With ωB97M-V/SMD//B3LYP-D4 with 12 explicit outer waters and a learned potential's vibrations, we obtain for the aqueous conversion of [Fe(CH2N5)2(H2O)4] (octahedral, quintet, ligand bound by 2 ring N) to [Fe(CH2N5)(CH3N5)(OH)(H2O)3] (octahedral, quintet, ligand bound by 2 ring N, protonated at ring N) (balanced by liquid water; ligand, in any protonation state: 5-aminotetrazolate) (remark: not checked against measurements; unsure by about 10 kJ/mol) a standard-state Gibbs free energy change (25 °C) of 10.0 kJ/mol.
Calculations on the aqueous conversion of [Pd(C2HO4)(H2O)3]⁺ (square planar, singlet, ligand bound by 1 carboxyl O, protonated at carboxyl O) to [Pd(C2HO4)(H2O)2]⁺ (square planar, singlet, ligand bound by 2 carboxyl O, protonated at carboxyl O) (balanced by liquid water; ligand, in any protonation state: oxalate) with ωB97M-V/SMD//B3LYP-D4 with no outer waters (remark: not checked against measurements) yield a standard-state Gibbs free energy change (25 °C) of 5.0 kJ/mol.
Calculations on the aqueous conversion of [Y(C2H4NO2)(OH)(H2O)5]⁺ (dodecahedral, singlet, ligand bound by 1 amine N and 1 carboxyl O) to [Y(C2H4NO2)(OH)(H2O)4]⁺ (pentagonal bipyramidal, singlet, ligand bound by 1 amine N and 1 carboxyl O) (balanced by liquid water; ligand, in any protonation state: glycinate) with PBE0-D3(BJ)/SMD//B3LYP-D4 with no outer waters (remark: not checked against measurements) yield a standard-state Gibbs free energy change (25 °C) of -8.2 kJ/mol.
With PBE0-D3(BJ)/SMD//B3LYP-D4 with no outer waters, we obtain for the aqueous conversion of [Mg(C2H3O2)(OH)(H2O)4] (octahedral, singlet, ligand bound by 1 carboxyl O) to [Mg(C2H3O2)(OH)(H2O)2] (trigonal bipyramidal, singlet, ligand bound by 2 carboxyl O) (balanced by liquid water; ligand, in any protonation state: acetate) (remark: not checked against measurements) a standard-state Gibbs free energy change (25 °C) of 1.4 kJ/mol.
With ωB97M-V/SMD//B3LYP-D4 with no outer waters, we obtain for the aqueous conversion of [Sr(C3H2O4)(H2O)7] (square antiprismatic, singlet, ligand bound by 1 carboxyl O) to [Sr(C3H2O4)(H2O)6] (capped trigonal prismatic, singlet, ligand bound by 1 carboxyl O) (balanced by liquid water; ligand, in any protonation state: malonate) (remark: not checked against measurements) a standard-state Gibbs free energy change (25 °C) of 4.6 kJ/mol.
With ωB97M-V/SMD//B3LYP-D4 with no outer waters, we obtain for the aqueous conversion of [Bi(C4H5O6)(H2O)7]²⁺ (square antiprismatic, singlet, ligand bound by 1 carboxyl O, protonated at alcohol O ×2 and carboxyl O) to [Bi(C4H5O6)(H2O)5]²⁺ (pentagonal bipyramidal, singlet, ligand bound by 1 alcohol OH and 1 carboxyl O, protonated at alcohol O, carboxyl O and coordinated alcohol O) (balanced by liquid water; ligand, in any protonation state: L-tartrate) (remark: not checked against measurements) a standard-state Gibbs free energy change (25 °C) of 8.2 kJ/mol.
With r²SCAN-D4/SMD//B3LYP-D4 with no outer waters, we obtain for the aqueous conversion of [Cd(H3SiO4)(OH)(H2O)4] (distorted octahedral, singlet, ligand bound by 1 O, protonated at O ×3) to [Cd(H3SiO4)(OH)(H2O)2] (tetrahedral, singlet, ligand bound by 1 O, protonated at O ×3) (balanced by liquid water; ligand, in any protonation state: silicate) (remark: not checked against measurements) a standard-state Gibbs free energy change (25 °C) of 4.1 kJ/mol.
Calculations on the aqueous conversion of [Mn(C6H4O2)2(H2O)]²⁻ (trigonal bipyramidal, sextet, ligand bound by 4 phenolic O) to [Mn(C6H4O2)2(H2O)]²⁻ (square pyramidal, sextet, ligand bound by 4 phenolic O) (ligand, in any protonation state: catecholate) with ωB97M-V/SMD//B3LYP-D4 with 12 explicit outer waters and a learned potential's vibrations (remark: not checked against measurements; unsure by about 10 kJ/mol) yield a standard-state Gibbs free energy change (25 °C) of 10.0 kJ/mol.